Computed values

We ran r²SCAN+rVV10 on one He atom in AlN (amorphous) (at rest in the lowest-energy site of one cell, centered 2.47 Å from the nearest atom of the pristine glass, shortest contact He–Al 2.49 Å) (remark: a learned potential made the glass) and found that its Bader charge of He is -0.05 e, its largest displacement of an atom of the glass is 0.03 Å and its strain energy of the glass is 0.01 eV.

We ran r2SCAN on He trapped at a vacancy in Rh [Fm-3m] (He next to 12 Rh) and found that its Bader charge of He is -0.09 e and its Bader volume of He is 5.1 Å³.

When He interstitial at the (112) coherent twin boundary in cubic molybdenum [Im-3m] is calculated with r2SCAN, the Bader charge of He (on the lowest site in the fault) is -0.17 e, the distance from He to its nearest atom (on the lowest site in the fault) is 1.864 Å, the Bader charge of He (far from the fault) is -0.19 e, the distance from He to its nearest atom (far from the fault) is 1.926 Å and the relaxation volume (far from the fault) is 6.1 Å³.

We ran r²SCAN+rVV10 on one He atom in densified amorphous SiO2 (at one cell's lowest site, centred 2.64 Å from the nearest atom of the undisturbed glass, closest contact He to O 2.68 Å, at rest) (remark: the glass is a bond-switching model) and found that its Bader charge of He is -0.02 e, its largest displacement of an atom of the glass is 0.04 Å and its strain energy of the glass is 0.00 eV.

When one He atom in amorphous HfO2 (at one cell's lowest site, centred 2.13 Å from the nearest atom of the undisturbed glass, closest contact He to O 2.24 Å, at rest) is calculated with r²SCAN+rVV10 (remark: a learned potential made the glass), the Bader charge of He is -0.04 e, the largest displacement of an atom of the glass is 0.13 Å and the strain energy of the glass is 0.06 eV.

When one He atom in amorphous Al3O3N (at one cell's bottleneck, in a ring of 5 Al, 1 N and 4 O atoms, centred 0.96 Å from the nearest atom of the undisturbed glass, closest contact He to Al 2.10 Å, at the transition state) is calculated with r²SCAN+rVV10 (remark: a learned potential made the glass; bonds of the glass change), the Bader charge of He is -0.05 e, the largest displacement of an atom of the glass is 1.61 Å, the strain energy of the glass is 0.77 eV and the strain energy that stays once the gas is removed is 0.59 eV.

We ran r²SCAN+rVV10 on one He atom in InGaZnO4 (amorphous) (at rest in the lowest-energy site of one cell, centered 1.35 Å from the nearest atom of the pristine glass, shortest contact He–O 2.55 Å) (remark: a learned potential made the glass; bonds of the glass change) and found that its Bader charge of He is -0.03 e, its largest displacement of an atom of the glass is 1.25 Å, its strain energy of the glass is 0.09 eV and its strain energy that stays once the gas is removed is 0.06 eV.

When one He atom in Si3N4 (amorphous) (bottleneck in one glass model, ring made of 4 Si and 4 N atoms, centred 1.62 Å from the nearest unperturbed host atom, closest guest–host contact He–Si at 1.78 Å, transition-state structure) is calculated with r²SCAN+rVV10 (remark: a learned potential made the glass), the Bader charge of He is -0.08 e, the largest displacement of an atom of the glass is 0.33 Å and the strain energy of the glass is 0.38 eV.

We ran r2SCAN on He migration by the interstitial mechanism in TaN [P-6m2] (at the highest saddle for diffusion along [001], He next to 3 Ta and 3 N) and found that its Bader charge of He is -0.10 e and its Bader volume of He is 3.2 Å³.

When one He atom in phosphosilicate glass with one P to eight Si (modelled as Si32P4O74) (at one cell's lowest site, centred 2.95 Å from the nearest atom of the undisturbed glass, closest contact He to O 2.96 Å, at rest) is calculated with r²SCAN+rVV10 (remark: the glass is a bond-switching model), the Bader charge of He is -0.01 e, the largest displacement of an atom of the glass is 0.01 Å and the strain energy of the glass is 0.00 eV.

When one He atom in amorphous SiN:H containing 20 at.% hydrogen (modeled as Si44N62H26) (at rest in the lowest-energy site of one cell, centered 2.11 Å from the nearest atom of the pristine glass, shortest contact He–H 2.13 Å) is calculated with r²SCAN+rVV10 (remark: the glass is a bond-switching model), the Bader charge of He is -0.02 e, the largest displacement of an atom of the glass is 0.11 Å and the strain energy of the glass is 0.00 eV.

When one He atom in amorphous Ga2O3 (at one cell's lowest site, centred 2.44 Å from the nearest atom of the undisturbed glass, closest contact He to Ga 2.46 Å, at rest) is calculated with r²SCAN+rVV10 (remark: a learned potential made the glass), the Bader charge of He is -0.03 e, the largest displacement of an atom of the glass is 0.25 Å and the strain energy of the glass is 0.01 eV.

We ran r²SCAN+rVV10 on one He atom in amorphous Zr2Al2O7 (at one cell's bottleneck, in a ring of 3 Al, 1 Zr and 4 O atoms, centred 1.66 Å from the nearest atom of the undisturbed glass, closest contact He to O 1.97 Å, at the transition state) (remark: a learned potential made the glass) and found that its Bader charge of He is -0.06 e, its largest displacement of an atom of the glass is 0.32 Å and its strain energy of the glass is 0.31 eV.

When one He atom in BPSG (Si28B6P4O75 model, Si:B:P = 14:3:2) (at rest in the lowest-energy site of one cell, centered 2.97 Å from the nearest atom of the pristine glass, shortest contact He–O 2.97 Å) is calculated with r²SCAN+rVV10 (remark: the glass is a bond-switching model), the Bader charge of He is -0.01 e, the largest displacement of an atom of the glass is 0.02 Å and the strain energy of the glass is 0.00 eV.

When He migration by the interstitial mechanism in NiSi [Pnma] (on the way He takes a site of Si and pushes that atom out, at the highest saddle for diffusion in three dimensions, He next to 2 Ni and 1 Si, host Si displaced off the lattice sites) is calculated with r2SCAN, the Bader charge of He is -0.11 e and the Bader volume of He is 4.2 Å³.

We ran r²SCAN+rVV10 on one He atom in amorphous SiBCN containing 8 atomic percent hydrogen (modeled as Si28B24N54C8H10) (at rest in the lowest-energy site of one cell, centered 3 Å from the nearest atom of the pristine glass, shortest contact He–H 3.01 Å) (remark: the glass is a bond-switching model) and found that its Bader charge of He is -0.01 e, its largest displacement of an atom of the glass is 0.01 Å and its strain energy of the glass is 0.00 eV.